compound & case & theory & remark & result \\
\hline
two-atom system of uncharged Tc and Os in free space & lowest electronic state found, relative to the separate atoms & scalar-relativistic PBE0 & not checked against measurements & interatomic potential at 0.8 Å 655.7 eV; interatomic potential at 0.9 Å 385.0 eV; interatomic potential at 1 Å 228.4 eV \\
two-atom system of uncharged O and Zr in free space & lowest electronic state found, relative to the separate atoms & scalar-relativistic LDA & not checked against measurements & interatomic potential at 1 Å 33.69 eV; interatomic potential at 1.1 Å 15.65 eV; interatomic potential at 1.2 Å 4.798 eV; interatomic potential at 1.3 Å -1.949 eV; interatomic potential at 1.4 Å -6.090 eV; interatomic potential at 1.5 Å -8.485 eV \\
an isolated pair of neutral Na and Cr atoms & lowest electronic state found, relative to the separate atoms & scalar-relativistic r2SCAN & not checked against measurements & interatomic potential at 1.6 Å 5.056 eV; interatomic potential at 1.8 Å 2.412 eV; interatomic potential at 2 Å 1.029 eV; interatomic potential at 2.2 Å 0.248 eV; interatomic potential at 2.4 Å -0.198 eV; interatomic potential at 2.6 Å -0.440 eV \\
two-atom system of uncharged O and Au in free space & lowest electronic state found, relative to the separate atoms & scalar-relativistic PBE0 & not checked against measurements & interatomic potential at 1.1 Å 35.09 eV; interatomic potential at 1.2 Å 19.40 eV; interatomic potential at 1.3 Å 9.834 eV; interatomic potential at 1.4 Å 4.154 eV; interatomic potential at 1.5 Å 0.905 eV; interatomic potential at 1.6 Å -0.854 eV \\
two-atom system of uncharged Li and Mn in free space & lowest electronic state found, relative to the separate atoms & scalar-relativistic LDA & not checked against measurements & interatomic potential at 0.3 Å 700.8 eV; interatomic potential at 0.35 Å 474.8 eV; interatomic potential at 0.4 Å 333.2 eV; interatomic potential at 0.45 Å 241.5 eV; interatomic potential at 0.5 Å 179.9 eV; interatomic potential at 0.6 Å 105.1 eV \\
two-atom system of uncharged Ti and Br in free space & lowest electronic state found, relative to the separate atoms & scalar-relativistic MP2 & not checked against measurements & interatomic potential at 1.5 Å 12.16 eV; interatomic potential at 1.6 Å 6.770 eV; interatomic potential at 1.8 Å 0.149 eV; interatomic potential at 2 Å -2.492 eV; interatomic potential at 2.2 Å -3.479 eV \\
two-atom system of uncharged O and Se in free space & lowest electronic state found, relative to the separate atoms & scalar-relativistic CCSD(T) & not checked against measurements & interatomic potential at 0.15 Å 9131.4 eV; interatomic potential at 0.2 Å 5239.9 eV; interatomic potential at 0.25 Å 3358.9 eV; interatomic potential at 0.3 Å 2249.0 eV; interatomic potential at 0.35 Å 1526.5 eV; interatomic potential at 0.4 Å 1065.0 eV \\
two-atom system of uncharged Tc and Cs in free space & lowest electronic state found, relative to the separate atoms & scalar-relativistic CCSD(T) & not checked against measurements & interatomic potential at 2.4 Å 0.795 eV; interatomic potential at 2.6 Å 0.112 eV \\
two-atom system of uncharged Te and Xe in free space & lowest electronic state found, relative to the separate atoms & scalar-relativistic PBE0 & not checked against measurements & interatomic potential at 1.4 Å 75.10 eV; interatomic potential at 1.5 Å 52.89 eV; interatomic potential at 1.6 Å 37.07 eV; interatomic potential at 1.8 Å 17.80 eV; interatomic potential at 2 Å 8.268 eV; interatomic potential at 2.2 Å 3.752 eV \\
two-atom system of uncharged Sr and Rh in free space & lowest electronic state found, relative to the separate atoms & scalar-relativistic ωB97M-V & not checked against measurements & interatomic potential at 0.3 Å 10281.4 eV; interatomic potential at 0.35 Å 6964.4 eV; interatomic potential at 0.4 Å 4954.2 eV; interatomic potential at 0.45 Å 3483.8 eV; interatomic potential at 0.5 Å 2500.9 eV; interatomic potential at 0.6 Å 1401.2 eV \\
two-atom system of uncharged Co and Sr in free space & lowest electronic state found, relative to the separate atoms & scalar-relativistic CCSD(T) & not checked against measurements & interatomic potential at 1.4 Å 14.04 eV; interatomic potential at 1.5 Å 8.488 eV; interatomic potential at 2.2 Å 0.778 eV \\
single gas-phase pair of neutral Ne atoms & lowest electronic state found, relative to the separate atoms & scalar-relativistic LDA & the same calculation in r2SCAN missed its lab check on noble gases' repulsion below 80 eV & interatomic potential at 0.35 Å 728.0 eV; interatomic potential at 0.4 Å 510.4 eV; interatomic potential at 0.45 Å 365.0 eV; interatomic potential at 0.5 Å 266.3 eV; interatomic potential at 0.6 Å 150.7 eV; interatomic potential at 0.7 Å 93.53 eV \\